Calculations on Ca2Bi2O7 (Imma) (gap: HSE06, wavelength: 430, thickness: 400) with HSE06 (with r²SCAN's spin-orbit coupling added) yield a calculated band gap including spin-orbit coupling of 1.92 eV and a calculated lowest direct gap minus fundamental gap (SOC included) of 0.00 eV.